| compound | symmetry | theory | result |
|---|---|---|---|
| Sr2MnAlO5 | Pnma | r²SCAN+U | formation energy -2.98 eV/atom |
| hexagonal ScAuGe | P$\bar{6}$2m | r²SCAN | formation energy -0.77 eV/atom |
| triclinic Li$_3$Fe$_5$O$_8$ | P1 | r²SCAN+U | volume 11.4 Å³/atom |
| SrOs2O7 | I4/mmm | the learned potential PET-MAD, at its own relaxed structure and not DFT's | volume in a learned potential, at its own relaxed structure 12.16 Å³ per atom; formation energy in a learned potential, at its own relaxed structures -1.456 eV per atom; energy above rivals in a learned potential, at its own relaxed structures 123 meV per atom |